First-principles data

- Na11Hg2Cd2 (P-3m1): r²SCAN, for the best-conducting or the mean polarisation energy of the lowest-lying plasmon mode for the most conducting or the mean polarization 7.19 eV
- Zn₃CdMg₂ (P6₃/mmc): r²SCAN, for the best-conducting or the mean polarisation energy of the lowest-lying plasmon mode for the most conducting or the mean polarization 11.18 eV
- tantalum heminitride (Ta₂N) (P-31m): r²SCAN, for the best-conducting or the mean polarisation energy of the lowest-lying plasmon mode for the most conducting or the mean polarization 21.27 eV
- Y3H2 (P63/mmc): r²SCAN+rVV10, for the best-conducting or the mean polarisation energy of the lowest-lying plasmon mode for the most conducting or the mean polarization 7.37 eV
- L12 AlCu₃ (Pm-3m), wavelength: 800, thickness: 10: PBEsol, for the best-conducting or the mean polarisation energy of the lowest-lying plasmon mode for the most conducting or the mean polarization 17.97 eV
- NbYP (Pnma): r²SCAN, for the best-conducting or the mean polarisation (remark: above a zero of ε1 at 0.55 eV that is too damped to count) energy of the lowest-lying plasmon mode for the most conducting or the mean polarization 17.88 eV
- AuCa (Cmcm): r²SCAN, for the best-conducting or the mean polarisation (remark: above a zero of ε1 at 2.38 eV that is too damped to count) energy of the lowest-lying plasmon mode for the most conducting or the mean polarization 8.13 eV
- Ru₂Mg₂Ge (I4/mmm): r²SCAN, for the best-conducting or the mean polarisation (remark: above a zero of ε1 at 1.44 eV that is too damped to count) energy of the lowest-lying plasmon mode for the most conducting or the mean polarization 18.82 eV
- Ta₂PdSe₆ (C2/m): r²SCAN+rVV10, for the best-conducting or the mean polarisation energy of the lowest-lying plasmon mode for the most conducting or the mean polarization 20.64 eV
- SnHf₃C₂ MAX phase: r²SCAN, for the best-conducting or the mean polarisation (remark: above a zero of ε1 at 1.10 eV that is too damped to count) energy of the lowest-lying plasmon mode for the most conducting or the mean polarization 19.45 eV
- YBC (Cmcm): r²SCAN+rVV10, for the best-conducting or the mean polarisation energy of the lowest-lying plasmon mode for the most conducting or the mean polarization 17.50 eV
- ZnBaGe (P6₃/mmc): r²SCAN+rVV10, for the best-conducting or the mean polarisation energy of the lowest-lying plasmon mode for the most conducting or the mean polarization 10.73 eV
- PdSbSe (P213): r²SCAN, for the best-conducting or the mean polarisation energy of the lowest-lying plasmon mode for the most conducting or the mean polarization 6.22 eV
- Mo₆InS₈ (R-3): r²SCAN+rVV10, for the best-conducting or the mean polarisation (remark: above a zero of ε1 at 0.40 eV that is too damped to count) energy of the lowest-lying plasmon mode for the most conducting or the mean polarization 22.13 eV
- Re₂BaP₂ (I4/mmm), wavelength: 532, thickness: 10: PBEsol, for the best-conducting or the mean polarisation energy of the lowest-lying plasmon mode for the most conducting or the mean polarization 17.22 eV
- Na2Li2Cu4S5 (R-3m): r²SCAN, for the best-conducting or the mean polarisation energy of the lowest-lying plasmon mode for the most conducting or the mean polarization 2.00 eV